r2SCAN run on (010)-oriented CuIrLaCa surface [No. 38], thickness t = 10.1 Å finished: density of states within about 0.2 eV of the Fermi energy = 0.637 states/eV per atom